First-principles data

Compound	Symmetry	Case	Functional	Remark	Result
Al9WNbTi	Cm, #8	-	rSCAN	-	electronic density of states near the Fermi level (within about 0.4 eV) 0.213 states/eV per atom
Ag8Pd	I4/mmm, #139	neutral Ag monovacancy (V_{Ag}) (next to 11 Ag and 1 Pd), calculated in a cell of 27 atoms	r2SCAN+rVV10	-	electronic density of states near the Fermi level (within about 0.4 eV) 0.241 states/eV per atom
Cu2Zr2GeSiP2	P-4m2, #115	-	MS-PBEl	-	electronic density of states near the Fermi level (within about 0.4 eV) 0.156 states/eV per atom
GaIn3N2As2	Cmm2, #35	neutral As-on-N antisite (As_{N}), calculated in a cell of 32 atoms	PBEsol	-	electronic density of states near the Fermi level (within about 0.4 eV) 0.149 states/eV per atom
Ti5Ge3	P63/mcm	Ta substituting for Ge, 1 in 12	r2SCAN+rVV10	-	electronic density of states near the Fermi level (within about 0.4 eV) 0.745 states/eV per atom
GaFe6Mn	P-6m2, #187	-	HSE06	-	electronic density of states near the Fermi level (within about 0.4 eV) 0.346 states/eV per atom; spin polarisation near the Fermi level -45.17 %; highest spin moment of any atom 4.085 Bohr magnetons
Ir2CuAl4	R-3m	-	TASK	-	electronic density of states near the Fermi level (within about 0.4 eV) 0.227 states/eV per atom
BiZn2Y5	I4/mcm, #140	-	r2SCAN	-	electronic density of states near the Fermi level (within about 0.4 eV) 0.795 states/eV per atom
W5V5Ti2	P3m1, #156	-	r2SCAN-L	-	electronic density of states near the Fermi level (within about 0.4 eV) 1.214 states/eV per atom
Nb5TaC6	R32, #155	-	r2SCAN	-	electronic density of states near the Fermi level (within about 0.4 eV) 0.408 states/eV per atom
AlZnCoRh	F-43m, #216	neutral Al monovacancy (V_{Al}), calculated in a cell of 32 atoms	PBEsol	-	electronic density of states near the Fermi level (within about 0.4 eV) 0.924 states/eV per atom; spin polarisation near the Fermi level -17.43 %; total spin magnetic moment of the cell 1.354 Bohr magnetons; highest spin moment of any atom 0.402 Bohr magnetons
MoW3Ta2N6	Cm, #8	-	r2SCAN+D3(BJ)	-	electronic density of states near the Fermi level (within about 0.4 eV) 0.451 states/eV per atom
AgAuRhY	Pmmm, #47	Li-for-Ag substitution (Li_{Ag}), substituted fraction x = 1/8	r2SCAN	doubtful	electronic density of states near the Fermi level (within about 0.4 eV) 0.219 states/eV per atom
HfNb2IrO8	Cmmm	-	OFR2	-	electronic density of states near the Fermi level (within about 0.4 eV) 0.139 states/eV per atom
Ti4CP2N	P-3m1	Sb substituting for P, 1 in 8	HSE06	-	electronic density of states near the Fermi level (within about 0.4 eV) 0.322 states/eV per atom
Ca2Pt7GaP3	I-4m2	-	r2SCAN	-	electronic density of states near the Fermi level (within about 0.4 eV) 0.322 states/eV per atom
ULi2N2	P-3m1, #164	-	PBEsol	-	electronic density of states near the Fermi level (within about 0.4 eV) 0.840 states/eV per atom; spin polarisation near the Fermi level 51.45 %; highest spin moment of any atom 1.268 Bohr magnetons
Zr3SiO	Cmcm, #63	-	PBEsol	-	electronic density of states near the Fermi level (within about 0.4 eV) 0.449 states/eV per atom; isotropic shear modulus μ (Hill approximation) 89.19 GPa; Hill Young's modulus EH 227.3 GPa; Poisson's ratio νH in the Hill approximation 0.274
PdTiMg	P4/nmm, #129	-	PBEsol	-	electronic density of states near the Fermi level (within about 0.4 eV) 0.607 states/eV per atom
NbZr5HfN7	R3m, #160	neutral N monovacancy (V_{N}) (site 3 of 7), calculated in a cell of 42 atoms	r2SCAN	-	electronic density of states near the Fermi level (within about 0.4 eV) 0.314 states/eV per atom
ZnTi2N MAX phase	-	Mo-for-Ti substitution (Mo_{Ti}), substituted fraction x = 1/16	r2SCAN	-	electronic density of states near the Fermi level (within about 0.4 eV) 0.496 states/eV per atom
Fe2Y3B2N3	I4/mmm, #139	neutral Fe monovacancy (V_{Fe}), calculated in a cell of 50 atoms	r2SCAN	-	electronic density of states near the Fermi level (within about 0.4 eV) 0.268 states/eV per atom; spin polarisation near the Fermi level -8.53 %; total spin magnetic moment of the cell 14.93 Bohr magnetons; highest spin moment of any atom 2.123 Bohr magnetons
YNiZn11	P-1	neutral Ni-on-Zn antisite (next to 1 Ni, 2 Y and 9 Zn), 26-atom cell	HSE06	-	electronic density of states near the Fermi level (within about 0.4 eV) 0.332 states/eV per atom
ZnV4GeC2	P-6m2, #187	S-for-C substitution (S_{C}), substituted fraction x = 1/8	HSE06	-	electronic density of states near the Fermi level (within about 0.4 eV) 0.397 states/eV per atom